DFT results

optPBE-vdW gives Si4CSn2Ge (P1) (Cm order with 67% unlike pairs) (remark: doubtful: it includes the strain energy of another functional's geometry) an energy relative to the Cm ordering with 100% unlike pairs of -2.844 meV atom⁻¹. N12 gives Ag₃AuZn (No. 1) (remark: doubtful: it includes the strain energy of another functional's geometry) an energy relative to the Cm ordering with 100% unlike pairs of 12.49 meV atom⁻¹. r2SCAN predicts that TaAgLi₂SeS₃ (No. 8) (Cm order with 50% unlike pairs) (remark: doubtful: it includes the strain energy of another functional's geometry) has an energy relative to the Cm ordering with 100% unlike pairs of 206.9 meV atom⁻¹.